Relaxed structures from a DFT study of these cases:
- C on O's site with added F near the interface of amorphous HfO2 on amorphous InGaZnO4
- C on O's site near the interface of amorphous HfO2 on amorphous InGaZnO4

They can include metastable forms and reference structures, such as a clean host or a free molecule. Learned potentials proposed many of the starting structures, and made any amorphous part.

A periodic cell (CGa20Hf40In20O159Zn20, charge +2), relaxed in HSE06:
260
Lattice="11 0 0 0 11 0 0 0 26.3517" pbc="T T T"
O 7.92 1.054 0.048
O 6.047 8.414 0.095
In 1.706 9.331 0.248
O 5.212 0.101 0.449
O 4.361 5.707 0.421
Ga 0.821 4.359 0.704
O 3.41 8.273 0.666
O 10.303 5.572 0.778
In 9.566 2.11 0.929
Zn 5.228 2.035 1.02
O 0.175 7.94 1.172
O 7.659 9.775 1.506
Zn 6.953 7.484 1.577
O 7.147 5.413 1.727
In 4.85 9.587 1.777
In 1.871 1.05 1.882
In 9.691 9.521 1.914
O 0.751 10.273 1.873
O 0.757 2.858 1.972
O 1.787 5.428 1.95
Zn 7.279 0.592 2.055
Ga 8.991 5.5 2.148
O 3.629 2.175 2.176
In 3.627 6.586 2.157
O 6.63 2.409 2.36
O 8.721 7.416 2.369
O 9.221 3.666 2.609
Ga 0.663 6.823 2.57
O 9.277 0.841 2.657
O 5.304 7.769 2.742
O 3.231 10.509 2.72
Zn 2.881 3.797 2.819
Zn 6.181 4.178 2.983
O 2.032 7.823 3.242
O 4.453 4.867 3.438
O 5.833 10.871 3.368
O 10.417 5.927 3.622
Ga 1.755 9.671 3.558
Zn 4.238 0.992 3.695
In 0.052 3.842 3.771
Zn 8.182 2.441 3.864
O 10.267 9.246 3.957
O 1.245 0.604 4.08
O 1.933 4.032 4.511
In 10.225 0.325 4.583
In 9.061 7.564 4.563
In 5.779 7.323 4.692
O 7.428 6.054 4.794
Ga 6.817 10.429 4.821
O 7.284 8.712 4.935
O 6.758 3.277 4.985
O 3.855 6.721 5.125
O 8.191 0.661 5.21
O 10.166 2.609 5.151
O 2.469 9.605 5.317
O 3.761 1.836 5.394
In 3.614 4.668 5.492
Ga 7.16 4.725 6.034
In 2.097 0.61 6.073
Zn 5.502 2.11 6.093
Ga 3.056 8.059 6.053
O 5.91 0.09 6.286
O 0.093 10.63 6.44
O 9.827 7.463 6.514
O 4.789 8.486 6.732
O 5.504 5.07 6.833
Zn 0.286 8.72 6.816
Ga 10.627 3.071 6.887
Ga 7.838 0.919 7.066
O 1.779 7.512 7.196
O 0.061 4.793 7.345
O 8.387 4.771 7.374
O 1.042 1.929 7.482
O 3.073 4.43 7.502
Ga 4.859 10.162 7.495
Zn 5.613 6.998 7.646
O 9.294 2.071 7.735
O 6.612 2.161 7.705
Ga 9.695 6.053 7.662
O 8.569 10.478 7.928
O 3.137 10.783 7.888
Zn 1.681 5.741 7.951
In 10.477 0.319 8.33
Zn 2.38 2.83 8.516
Ga 4.756 4.465 8.601
O 7.248 7.247 8.607
O 0.63 9.505 8.883
In 7.924 3.357 8.978
O 5.881 10.321 8.97
O 4.218 2.714 9.138
O 4.55 6.325 9.126
In 7.626 9.162 9.182
Zn 5.672 1.278 9.448
O 10.204 6.722 9.391
Ga 2.346 9.986 9.38
O 6.316 4.486 9.737
O 2.068 5.864 9.894
O 3.65 8.873 10.006
O 9.582 3.963 10.062
Ga 10.854 8.354 10.143
O 10.245 0.808 10.292
O 7.307 1.9 10.413
O 1.64 3.069 10.396
In 6.39 6.471 10.435
Ga 3.308 7.101 10.377
O 9.234 9.126 10.612
Zn 10.802 2.564 10.681
O 2.106 0.253 10.796
Ga 9.705 5.591 10.825
O 6.521 8.652 11.044
O 4.857 0.522 11.104
Ga 4.969 9.732 11.141
Ga 1.634 4.729 11.226
O 1.28 8.065 11.241
In 3.7 2.348 11.387
In 8.584 0.721 11.516
O 8.195 6.288 11.586
O 4.561 6.628 11.742
C 1.702 0.217 12.012
Zn 6.195 2.858 11.959
O 0.071 5.292 12.053
In 8.333 8.414 12.406
O 0.922 10.381 12.501
O 2.715 4.372 12.645
O 2.147 1.188 12.767
O 4.307 9.288 12.831
Ga 4.291 5.207 12.858
Ga 1.03 8.421 13.05
O 7.52 1.985 13.096
O 8.211 10.487 13.148
In 9.715 2.819 13.188
O 5.947 4.448 13.247
O 10.227 8.378 13.458
Zn 7.573 5.648 13.576
Zn 5.432 8.003 13.641
O 1.752 6.785 13.69
O 7.176 7.506 13.816
O 9.291 4.712 13.951
Hf 0.408 5.329 14.189
O 0.647 3.353 14.284
Zn 9.886 10.04 14.325
Zn 3.693 9.971 14.459
O 4.278 5.812 14.67
Hf 7.339 0.912 14.765
Hf 1.872 1.789 14.842
O 1.878 8.942 14.832
O 0.34 0.059 15.267
O 5.89 2.312 15.375
Hf 2.899 7.166 15.377
O 8.852 2.451 15.486
Hf 5.379 4.264 15.465
O 4.582 8.422 15.488
O 3.136 0.349 15.595
O 7.134 5.147 15.661
O 5.873 10.802 15.734
O 8.722 10.852 15.73
O 3.324 2.943 15.764
O 10.278 6 15.794
O 1.757 5.506 15.937
Hf 8.982 4.461 16.122
O 0.904 2.019 16.54
Hf 10.037 1.16 16.603
Hf 4.644 1.317 16.647
Hf 1.073 9.651 16.75
O 7.482 7.79 16.963
Hf 5.954 9.089 17.017
O 2.231 7.841 17.202
O 10.659 8.193 17.153
O 10.838 4.19 17.436
O 5.306 4.394 17.441
Hf 0.525 6.333 17.433
Hf 1.898 3.42 17.631
O 10.402 10.594 17.837
O 8.269 4.674 17.947
O 5.066 7.533 18.018
O 5.977 1.562 18.117
O 3.487 2.21 18.246
Hf 6.693 6.094 18.173
Hf 8.915 8.658 18.214
O 2.172 10.386 18.195
O 9.354 1.923 18.33
O 4.842 10.127 18.433
O 7.463 10.054 18.362
O 2.025 5.232 18.614
Hf 3.443 8.575 19.044
O 1.097 2.374 19.113
Hf 5.258 3.27 19.263
Hf 9.937 3.733 19.279
O 10.538 6.064 19.257
O 8.082 7.148 19.308
Hf 9.779 0.409 19.716
Hf 2.557 0.887 19.741
O 1.575 7.856 19.728
Hf 6.264 0.266 19.762
O 5.797 5.327 19.768
O 9.918 9.134 19.941
O 6.821 2.547 20.294
O 4.551 1.313 20.392
Hf 1.337 5.862 20.432
O 8.626 4.673 20.454
O 0.582 0.189 20.61
O 2.975 9.975 20.583
O 4.184 7.644 20.665
O 8.098 0.094 20.758
O 9.753 2.183 20.779
O 4.104 3.853 20.805
O 0.319 4.194 20.873
Hf 9.215 6.533 20.956
Hf 0.721 9.155 21.108
O 5.983 9.918 21.431
O 2.309 1.98 21.493
Hf 4.638 5.753 21.612
O 0.091 7.062 21.74
Hf 7.578 3.61 21.834
Hf 0.424 2.339 21.899
O 7.989 7.797 21.906
O 2.515 5.972 22.015
O 6.479 5.249 22.287
Hf 4.161 9.239 22.266
Hf 4.147 2.362 22.365
Hf 7.903 9.758 22.365
O 10.093 9.592 22.545
O 2.06 8.714 22.6
O 8.875 5.487 22.818
O 4.053 0.237 22.851
O 6.179 2.484 22.936
O 5.063 7.402 23.083
O 4.131 4.316 23.217
O 8.757 2.855 23.308
O 0.571 0.859 23.452
Hf 1.52 6.992 23.49
O 0.434 3.433 23.572
Hf 7.22 6.732 23.579
O 8.505 0.095 23.977
O 7.217 8.788 24.074
O 3.28 2.139 24.332
Hf 9.676 4.417 24.406
Hf 10.383 10.446 24.382
O 3.958 9.274 24.499
O 6.128 0.332 24.571
Hf 7.321 2.01 24.603
O 0.065 6.044 24.561
O 2.928 6.36 24.716
Hf 4.135 0.247 24.878
O 5.88 5.87 24.902
O 0.618 8.636 24.903
Hf 1.198 2.059 25.011
Hf 3.959 4.348 25.181
O 8.505 6.402 25.188
Hf 4.564 7.433 25.317
O 8.176 3.661 25.599
O 5.53 3.098 25.766
Hf 7.277 10.032 25.77
O 10.818 0.77 25.935
O 10.701 3.288 25.939
Hf 10.153 7.296 25.857
O 9.296 9.246 25.871
O 2.21 3.717 26.005
O 2.381 0.376 26.109
Zn 6.739 4.785 26.295

A periodic cell (CGa20Hf40In20O159Zn20, charge +1, net moment 1 μB), relaxed in HSE06:
260
Lattice="11 0 0 0 11 0 0 0 26.3517" pbc="T T T"
O 7.93 1.046 0.059
O 6.083 8.391 0.083
In 1.743 9.308 0.232
O 4.362 5.724 0.442
O 5.222 0.068 0.469
Ga 0.869 4.323 0.716
O 3.455 8.277 0.675
O 10.378 5.572 0.828
In 9.595 2.098 0.932
Zn 5.274 2.004 1.025
O 0.223 7.944 1.112
O 7.677 9.754 1.503
Zn 7.011 7.485 1.578
O 7.205 5.398 1.696
In 4.876 9.55 1.815
O 0.776 10.267 1.843
In 1.913 1.022 1.908
In 9.722 9.518 1.872
O 0.786 2.824 1.978
O 1.851 5.361 1.969
Zn 7.32 0.566 2.08
O 3.671 2.138 2.183
Ga 9.027 5.483 2.198
In 3.664 6.589 2.228
O 8.81 7.42 2.3
O 6.647 2.371 2.418
Ga 0.679 6.764 2.468
O 9.317 0.785 2.622
O 9.256 3.632 2.618
O 5.396 7.729 2.759
O 3.241 10.447 2.789
Zn 2.961 3.759 2.871
Zn 6.244 4.176 2.929
O 2.017 7.808 3.12
O 4.536 4.84 3.438
O 5.883 10.805 3.378
Ga 1.68 9.61 3.534
O 10.485 5.904 3.607
Zn 4.295 0.93 3.685
In 0.131 3.833 3.774
Zn 8.2 2.453 3.905
O 10.341 9.239 3.917
O 1.238 0.613 4.057
In 9.163 7.559 4.542
In 10.222 0.324 4.559
O 2.014 4.026 4.563
O 7.711 5.96 4.586
In 5.87 7.159 4.717
Ga 6.875 10.357 4.83
O 3.77 6.815 4.876
O 7.337 8.632 4.958
O 10.186 2.627 5.14
O 6.81 3.275 5.078
O 8.2 0.67 5.183
O 3.785 1.728 5.357
O 2.185 9.47 5.352
In 3.697 4.81 5.486
In 2.081 0.606 6.02
Ga 7.295 4.8 5.962
Ga 3.076 8.03 6.016
Zn 5.456 2.163 6.086
O 5.987 0.1 6.28
O 5.661 5.601 6.319
O 0.037 10.634 6.41
O 9.926 7.443 6.515
O 4.797 8.49 6.667
Zn 0.435 8.697 6.758
Ga 10.647 3.031 6.886
Ga 7.721 0.969 7.046
O 1.881 7.372 7.214
O 1.039 1.909 7.444
O 0.079 4.737 7.402
Ga 4.899 10.156 7.44
O 3.358 4.378 7.504
O 8.34 4.852 7.484
O 9.202 2.14 7.698
Ga 9.764 6.051 7.667
Zn 5.588 7.01 7.682
O 3.159 10.708 7.668
O 6.477 2.219 7.757
Zn 1.796 5.57 7.927
O 8.448 10.498 7.864
In 10.387 0.271 8.25
O 7.185 7.32 8.684
O 0.614 9.423 8.815
Zn 2.155 2.37 8.938
In 7.916 3.357 9.003
O 5.774 10.408 9.001
Ga 4.434 4.497 9.067
O 4.503 6.395 9.171
In 7.561 9.245 9.216
Ga 2.347 10.071 9.234
O 10.19 6.581 9.45
Zn 5.499 1.355 9.516
O 3.961 2.786 9.673
O 6.204 4.502 9.907
O 2.183 5.648 9.897
O 2.055 0.649 10.049
O 3.571 8.957 10.043
O 9.937 0.787 10.114
Ga 10.84 8.286 10.084
O 7.161 1.938 10.374
Ga 3.114 7.182 10.426
In 6.305 6.609 10.495
O 1.137 2.955 10.573
O 9.229 9.052 10.569
O 9.021 3.872 10.821
Ga 9.6 5.598 10.945
O 6.47 8.753 11.064
Zn 0.487 1.139 11.152
Ga 1.566 4.564 11.234
O 1.29 7.958 11.184
Ga 4.893 9.791 11.203
O 4.869 0.614 11.259
In 8.433 0.742 11.48
In 3.218 1.837 11.632
Zn 6.718 3.351 11.709
O 8.129 6.44 11.658
O 4.438 6.733 11.728
O 0.075 5.31 12.074
O 3.041 4.087 12.269
In 8.329 8.551 12.446
O 1.611 10.373 12.415
O 10.266 1.121 12.722
Ga 4.274 5.289 12.799
In 9.764 3.119 12.855
O 4.325 9.332 12.91
O 7.793 2.249 13.007
Ga 1.112 8.476 13.008
O 7.729 10.571 13.028
C 2.056 0.348 13.111
O 5.931 4.492 13.072
O 10.307 8.768 13.277
Zn 7.532 5.756 13.618
O 1.754 6.776 13.653
Zn 5.56 8.284 13.815
O 9.303 4.799 13.94
O 7.244 7.627 13.909
O 0.72 3.38 13.979
Zn 10.163 10.546 13.974
Hf 0.412 5.342 14.233
Zn 3.498 10.151 14.396
Hf 7.394 0.972 14.609
O 4.229 5.782 14.613
Hf 1.899 1.722 14.765
O 1.865 8.918 14.855
O 5.891 2.332 15.22
O 0.47 0.1 15.376
Hf 5.306 4.243 15.441
Hf 2.922 7.205 15.378
O 4.567 8.468 15.542
O 8.855 10.972 15.465
O 8.795 2.532 15.578
O 7.086 5.145 15.559
O 3.404 2.978 15.746
O 3.142 0.353 15.841
O 10.276 6.02 15.805
O 5.984 10.855 15.759
O 1.758 5.502 15.919
Hf 8.917 4.491 16.112
O 0.827 2.238 16.373
Hf 10.045 1.227 16.555
Hf 4.717 1.356 16.605
Hf 1.054 9.65 16.776
O 7.465 7.812 16.978
Hf 5.956 9.145 17.032
O 2.241 7.818 17.208
O 10.662 8.177 17.19
O 5.312 4.401 17.41
Hf 0.527 6.322 17.445
O 10.824 4.243 17.469
Hf 1.919 3.414 17.577
O 10.349 10.604 17.787
O 8.214 4.719 17.93
O 5.063 7.557 18.038
O 6 1.586 18.125
O 3.518 2.239 18.239
Hf 6.669 6.135 18.196
Hf 8.921 8.663 18.212
O 9.364 1.933 18.323
O 7.488 10.087 18.348
O 2.13 10.334 18.266
O 4.856 10.137 18.478
O 2.033 5.214 18.608
O 1.111 2.301 19.02
Hf 3.446 8.575 19.055
Hf 5.254 3.276 19.255
Hf 9.941 3.726 19.273
O 10.546 6.077 19.285
O 8.08 7.164 19.323
Hf 9.788 0.407 19.687
Hf 2.574 0.885 19.715
O 1.594 7.836 19.745
Hf 6.277 0.283 19.764
O 5.774 5.337 19.77
O 9.941 9.144 19.93
O 6.821 2.554 20.298
O 4.563 1.316 20.393
O 8.632 4.67 20.449
Hf 1.348 5.84 20.43
O 0.583 0.197 20.618
O 2.981 9.973 20.605
O 4.194 7.645 20.685
O 8.116 0.093 20.753
O 9.765 2.173 20.766
O 4.117 3.848 20.819
O 0.351 4.147 20.84
Hf 9.226 6.529 20.957
Hf 0.743 9.158 21.102
O 6.002 9.92 21.44
O 2.32 1.977 21.47
Hf 4.641 5.749 21.625
O 0.101 7.045 21.749
Hf 7.584 3.606 21.833
Hf 0.431 2.294 21.893
O 8.001 7.79 21.913
O 2.523 5.958 22.018
O 6.489 5.246 22.286
Hf 4.175 9.232 22.271
Hf 4.156 2.353 22.367
Hf 7.917 9.754 22.358
O 10.106 9.585 22.54
O 2.071 8.705 22.602
O 8.885 5.474 22.819
O 4.073 0.228 22.856
O 6.194 2.474 22.946
O 5.087 7.396 23.095
O 4.146 4.305 23.234
O 8.78 2.834 23.283
O 0.603 0.832 23.452
Hf 1.527 6.986 23.49
O 0.449 3.405 23.563
Hf 7.224 6.727 23.584
O 8.521 0.097 23.972
O 7.245 8.783 24.074
O 3.293 2.114 24.326
Hf 9.707 4.386 24.382
Hf 10.401 10.428 24.378
O 3.961 9.264 24.506
O 6.142 0.319 24.586
Hf 7.355 1.979 24.592
O 0.069 6.027 24.558
O 2.936 6.359 24.718
Hf 4.149 0.234 24.886
O 5.881 5.847 24.905
O 0.625 8.622 24.885
Hf 1.222 2.042 25.011
Hf 3.996 4.35 25.202
O 8.504 6.37 25.204
Hf 4.572 7.422 25.345
O 8.212 3.629 25.579
O 5.554 3.092 25.79
Hf 7.285 10.015 25.778
O 10.824 0.763 25.92
O 10.731 3.285 25.942
Hf 10.158 7.274 25.855
O 9.311 9.235 25.865
O 2.244 3.693 25.999
O 2.398 0.367 26.113
Zn 6.805 4.786 26.265

A periodic cell (CGa20Hf40In20O159Zn20), relaxed in HSE06:
260
Lattice="11 0 0 0 11 0 0 0 26.3517" pbc="T T T"
O 7.923 1.045 0.048
O 6.088 8.397 0.082
In 1.751 9.314 0.233
O 5.219 0.067 0.449
O 4.348 5.733 0.448
Ga 0.867 4.335 0.72
O 3.461 8.288 0.675
O 10.371 5.573 0.817
In 9.573 2.127 0.931
Zn 5.286 2.001 1.028
O 0.243 7.948 1.101
O 7.671 9.765 1.505
Zn 7.018 7.493 1.58
O 7.208 5.41 1.695
In 4.875 9.566 1.817
O 0.782 10.278 1.826
In 1.909 1.026 1.923
O 1.853 5.386 1.944
In 9.728 9.557 1.859
O 0.799 2.838 1.978
Zn 7.334 0.582 2.076
O 3.683 2.119 2.174
Ga 9.026 5.487 2.198
In 3.661 6.6 2.253
O 8.833 7.437 2.258
O 6.691 2.397 2.366
Ga 0.679 6.772 2.463
O 9.339 0.78 2.595
O 9.259 3.633 2.623
O 5.398 7.744 2.747
Zn 2.954 3.759 2.8
O 3.24 10.438 2.802
Zn 6.263 4.179 2.949
O 2.008 7.823 3.111
O 5.877 10.839 3.343
O 4.53 4.829 3.385
Ga 1.661 9.615 3.545
O 10.481 5.902 3.586
Zn 4.27 0.928 3.714
In 0.124 3.83 3.793
Zn 8.207 2.449 3.921
O 10.369 9.255 3.89
O 1.267 0.604 4.057
O 2.024 3.992 4.492
O 7.689 5.96 4.505
In 9.158 7.571 4.492
In 10.244 0.34 4.563
In 5.855 7.173 4.707
O 3.739 6.796 4.818
Ga 6.883 10.36 4.775
O 7.343 8.638 4.896
O 6.771 3.258 5.041
O 8.213 0.658 5.143
O 10.186 2.591 5.133
O 3.79 1.714 5.393
In 3.687 4.786 5.42
O 2.153 9.434 5.372
Ga 7.296 4.796 5.898
Ga 3.058 7.979 6.009
In 2.082 0.585 6.059
Zn 5.488 2.109 6.129
O 6 0.085 6.215
O 5.654 5.587 6.253
O 9.973 7.449 6.41
O 0.047 10.689 6.408
O 4.806 8.464 6.564
Zn 0.458 8.739 6.678
Ga 10.63 2.991 6.904
Ga 7.811 0.885 7.035
O 0.159 4.71 7.198
O 1.875 7.353 7.23
O 8.439 4.76 7.302
O 3.308 4.378 7.405
Ga 4.942 10.116 7.379
O 1.045 1.885 7.507
Ga 9.816 5.982 7.482
Zn 5.616 7.008 7.621
O 9.248 2.045 7.719
O 3.226 10.703 7.684
O 6.578 2.098 7.778
O 8.569 10.42 7.823
Zn 1.776 5.545 7.96
In 10.428 0.271 8.342
O 7.231 7.251 8.569
O 0.722 9.508 8.727
Ga 4.501 4.455 8.85
O 5.943 10.302 8.849
Zn 2.276 2.373 8.873
In 7.887 3.329 9.049
O 4.46 6.386 9.034
O 10.341 6.538 9.203
In 7.657 9.15 9.155
Ga 2.451 10.102 9.287
O 4.108 2.7 9.38
Zn 5.725 1.21 9.49
O 6.231 4.553 9.498
Ga 10.929 8.216 9.795
O 2.221 5.551 9.946
O 3.624 8.881 10.035
O 2.134 0.642 10.176
O 9.451 3.878 10.213
O 9.96 0.682 10.292
Ga 3.191 7.084 10.321
In 6.327 6.476 10.368
O 9.332 8.811 10.403
O 1.478 3.02 10.627
O 7.132 2.046 10.65
Ga 9.646 5.576 10.677
O 1.326 7.93 10.949
O 4.897 0.347 11.035
Zn 0.479 1.452 11.001
O 6.531 8.598 10.997
Ga 4.961 9.58 11.23
In 3.564 1.937 11.422
Ga 1.554 4.644 11.394
O 8.128 6.248 11.479
O 4.474 6.513 11.631
In 8.532 0.991 11.816
O 10.977 5.409 12.015
In 8.413 8.282 12.247
Zn 5.954 2.64 12.265
O 0.767 10.239 12.567
Ga 0.972 8.36 12.687
In 9.787 3.27 12.897
O 2.685 4.279 12.867
Ga 4.209 5.299 12.948
O 8.624 10.234 12.881
C 1.619 0.051 13.046
O 1.261 1.3 12.99
O 4.398 9.307 12.975
O 5.803 4.36 13.336
O 7.04 1.487 13.379
O 10.329 7.908 13.45
Zn 7.319 5.678 13.634
O 1.877 7.054 13.576
O 7.252 7.562 13.788
O 9.094 4.944 13.979
Zn 5.62 8.328 13.979
Zn 3.292 10.498 14
O 0.442 3.894 14.161
Hf 0.1 5.944 14.186
Zn 9.724 9.952 14.374
Hf 2.083 2.716 14.515
O 4.28 5.973 14.682
O 2.152 9.212 15.105
O 3.279 1.089 15.177
Hf 7.129 1.242 15.261
Hf 2.964 7.414 15.378
O 0.125 10.761 15.392
O 8.75 2.579 15.647
Hf 5.167 4.344 15.661
O 4.766 8.366 15.722
O 5.552 2.408 15.755
O 7.002 5.215 15.789
O 1.527 5.976 15.774
O 8.609 10.979 15.8
O 3.105 3.728 15.881
O 10.068 6.193 15.956
O 5.805 10.803 15.961
O 0.905 2.218 16.122
Hf 8.878 4.571 16.115
Hf 10.102 1.197 16.512
Hf 1.144 9.748 16.796
Hf 4.347 0.89 16.933
O 7.564 7.78 17.034
Hf 6.044 9.076 17.116
O 2.353 7.933 17.335
O 10.72 8.299 17.268
O 10.832 4.273 17.43
Hf 0.519 6.435 17.458
Hf 1.783 3.433 17.576
O 5.273 4.569 17.618
O 2.496 10.883 17.811
O 10.585 10.764 17.915
O 8.27 4.661 18.018
O 5.893 1.542 18.168
O 5.189 7.561 18.226
O 9.329 1.943 18.295
O 3.457 2.354 18.268
Hf 6.715 6.087 18.258
Hf 8.952 8.648 18.297
O 7.545 10.087 18.465
O 4.854 10.15 18.466
O 2.005 5.255 18.564
O 0.994 2.286 19.003
Hf 3.525 8.514 19.1
Hf 9.885 3.744 19.23
Hf 5.219 3.275 19.252
O 10.536 6.111 19.31
O 8.117 7.168 19.391
Hf 9.789 0.472 19.691
Hf 2.515 0.964 19.75
Hf 6.297 0.331 19.82
O 1.603 7.86 19.752
O 5.869 5.32 19.903
O 9.966 9.194 19.976
O 6.802 2.509 20.299
O 4.505 1.323 20.417
Hf 1.349 5.851 20.419
O 8.645 4.674 20.507
O 2.887 9.997 20.466
O 0.59 0.238 20.64
O 4.198 7.642 20.748
O 8.124 0.132 20.812
O 9.726 2.224 20.774
O 4.114 3.86 20.836
O 0.342 4.177 20.831
Hf 9.25 6.525 21.008
Hf 0.752 9.186 21.112
O 2.28 2.07 21.482
O 5.989 9.932 21.455
Hf 4.67 5.725 21.668
Hf 7.563 3.59 21.822
O 0.128 7.069 21.765
Hf 0.386 2.356 21.911
O 8.007 7.799 21.939
O 2.527 5.964 22.015
Hf 4.188 9.221 22.309
Hf 4.136 2.359 22.376
O 6.506 5.22 22.381
Hf 7.936 9.765 22.369
O 2.106 8.726 22.593
O 10.117 9.591 22.566
O 4.023 0.22 22.848
O 6.173 2.455 22.939
O 8.915 5.524 22.864
O 5.11 7.415 23.122
O 4.147 4.309 23.25
O 8.759 2.869 23.294
O 0.587 0.868 23.456
Hf 1.534 7 23.486
O 0.434 3.445 23.581
Hf 7.243 6.74 23.616
O 8.524 0.118 23.976
O 7.264 8.8 24.09
O 3.289 2.119 24.328
Hf 9.701 4.413 24.412
Hf 10.4 10.449 24.392
O 3.976 9.268 24.506
O 6.134 0.324 24.57
Hf 7.34 1.989 24.596
O 0.08 6.051 24.571
O 2.945 6.366 24.71
Hf 4.142 0.243 24.886
O 5.886 5.858 24.933
O 0.635 8.645 24.881
Hf 1.219 2.051 25.022
Hf 3.998 4.363 25.22
O 8.505 6.371 25.239
Hf 4.576 7.423 25.367
O 8.221 3.619 25.613
O 5.557 3.091 25.782
Hf 7.277 10.029 25.784
O 10.823 0.781 25.93
O 10.735 3.294 25.949
Hf 10.163 7.293 25.867
O 9.318 9.256 25.877
O 2.248 3.7 26.004
O 2.396 0.375 26.104
Zn 6.811 4.785 26.278
